1. Na2TiTeO6 (Fm-3m): r2SCAN meta-GGA (remark: doubtful) hole mass (harmonic mean over directions) 1.357 m_e